1. EtSH adsorbed on fluorinated monoclinic HfO2(-111), with 18.3 F per nm², coverage 0.76 per nm², intact: r2SCAN+rVV10 (remark: the surface is metastable, as it has a lower form; a bond of the surface opens) shortest adsorbate–surface S–Hf distance 2.91 Å